{"compound": "hexagonal ordered Mg₀.₅Zn₀.₅O", "space_group": "P6₃mc, no. 186", "system": "at 6 GPa", "method": "rSCAN", "calculated band-gap energy [eV]": 2.36, "experimental value": "Mg0.5Zn0.5O (alloy): band gap = 4.5 eV (film)"}
{"compound": "tetragonal Al₂Si", "space_group": "P4/nmm, no. 129", "system": "on the lattice of Mg2Si", "method": "HSE12s", "calculated band-gap energy [eV]": 0.00}
{"compound": "RbOsF6", "space_group": "R-3", "method": "evGW0@r2SCAN", "calculated band-gap energy [eV]": 6.55}
{"compound": "trigonal Zn₂PbSeTe₂", "space_group": "P3m1, no. 156", "method": "LDA", "calculated band-gap energy [eV]": 0.00}
{"compound": "tetragonal Ag₃Sc₂", "space_group": "I4/mmm, no. 139", "method": "AM05", "calculated band-gap energy [eV]": 0.00}
{"compound": "L12 Pt₃Co", "method": "PBEsol+DMFT", "calculated band-gap energy [eV]": 0.00}
{"compound": "tetragonal Cu₄Ni", "space_group": "I4/m, no. 87", "method": "AM05", "calculated band-gap energy [eV]": 0.00, "experimental value": "Cu0.8Ni0.2 (alloy): band gap = 0 eV (metallic, no gap)"}
{"compound": "tetragonal AlSc₂N₃", "space_group": "I4/mmm, no. 139", "system": "+1.5% uniaxial strain along [001]", "method": "r2SCAN", "calculated band-gap energy [eV]": 0.70}
{"compound": "Zr2TiSe4Te2", "space_group": "C2/m", "method": "rVV10", "calculated band-gap energy [eV]": 0.00}
{"compound": "orthorhombic ZnBaO₂", "space_group": "Cmcm, no. 63", "system": "-1.5% biaxial strain in the (001) plane", "method": "M06-SX", "calculated band-gap energy [eV]": 4.37}
{"compound": "cubic AlGaAgRu", "space_group": "F4̄3m, no. 216", "method": "r2SCAN+D3(BJ)-ATM", "calculated band-gap energy [eV]": 0.00}
{"compound": "cubic SnIrRuMg", "space_group": "F4̄3m, no. 216", "method": "r2SCAN+SOC", "calculated band-gap energy [eV]": 0.00}